Computed values

Li2WO4 in R-3 | B3LYP | ΔH_f -2.52 eV per atom; vs experiment: formation enthalpy = -1603 kJ/mol, or -2.373 eV/atom
cerussite (CO3Pb) | revPBE+D3 (remark: D3 may have made this false) | ΔH_f -1.39 eV per atom; vs experiment: formation enthalpy = -699.2 kJ/mol (cerussite, 298.15 K)